Computed values

rev-vdW-DF2//r2SCAN+rVV10 run on hydroxylated anatase TiO2(001), with 4.7 terminal OH per nm², after replacing 4.7 OH per nm² by Br, reaction OH(surface) + HBr(g) → Br(surface) + H2O(g), 1.28 nm² cell (remark: not checked against measurements) finished: average ΔE of reaction over the coverage range from zero to the present coverage = -0.05 eV, average reaction energy from 3.1 per nm² to this coverage = -0.03 eV